{"formula": "MgCdZnHgS4", "sg": "I-4, no. 82", "xc": "WC", "remark": "doubtful: it includes the strain energy of another functional's geometry", "ΔE_mix vs. I-42m MgCdHg2S4 and I-42m MgCdZn2S4 [meV/atom]": -12.04}